Nb3Ru (Fm-3m), niobium-site molybdenum (Mo_Nb) (next to 8 Nb), 1 in 24
functional: DFT-HSE06
density of states within about 0.4 eV of the Fermi energy: 0.490 states/eV per atom

magnesium orthosilicate (Cmc21), magnesium-site zirconium (Zr_Mg) (4-fold site), 1 in 12
functional: DFT (LDA)
remark: doubtful: it includes the strain energy of another functional's geometry
ΔE_sub: 3.7 eV

Nb2CN (Imm2)
functional: WC
density of states within about 0.4 eV of the Fermi energy: 0.509 states/eV per atom

B20 CoSi (P213)
functional: DFT (LDA)
calculated electronic gap between occupied and empty levels: 0.000 eV

Sc2MoAl3 (R-3m)
functional: DFT-r2SCAN
length of lattice vector a: 5.353 angstrom
c-axis lattice parameter: 13.09 angstrom

TiPdCuIn (F-43m), (110) surface, 11.1 Å film
functional: DFT-HSE06
WF: 4.3 eV

Sr2Zn2GeSn (P-6m2), (11-20) surface, 8.9 Å film
functional: DFT-r2SCAN
specific surface energy: 0.9 J/m2

YScInN3 (P2/m), nitrogen-site carbon (C_N) (next to 3 In, 1 Sc and 2 Y), 1 in 12
functional: DFT-HSE06
calculated largest gap near E_F: 1.654 eV
calculated electronic gap between occupied and empty levels: 0.000 eV

HgZn2S2Se (R3m), (11-20) surface, 9.8 Å film
functional: DFT-r2SCAN
electron affinity: 4.1 eV

TaV4Ga3 (Immm), (010) surface, 10.3 Å film
functional: DFT-HSE06
calculated electronic band gap: 0.0 eV

LaScIn (P4/nmm), (100) surface, 9.4 Å film
functional: DFT (LDA)
WF: 3.1 eV

Ba2SrAg (Pnma), (100) surface, 12.7 Å film
functional: DFT-r2SCAN
WF: 2.4 eV

CsLiTiF6 (P312), (11-20) surface, 10.6 Å film
functional: MS-B86bl
remark: doubtful: it includes the strain energy of another functional's geometry
specific surface energy: 0.4 J/m2

Rb4Al2InGa3 (Cm)
functional: PET-OMat-S (machine-learned potential)
volume: 33 Å³/atom

In2Al2As3Sb (Pmm2), arsenic-site selenium (Se_As) (site 3 of 3), 1 in 12
functional: DFT-r2SCAN
calculated largest gap near E_F: 0.597 eV
calculated electronic gap between occupied and empty levels: 0.000 eV

AlB2-type HfB2 (P6/mmm), Br substituting for B, 1 in 16
functional: vdW-DF3-opt1
remark: doubtful: the cell, or its vacuum, may be too small for this result
density of states within about 0.4 eV of the Fermi energy: 0.200 states/eV per atom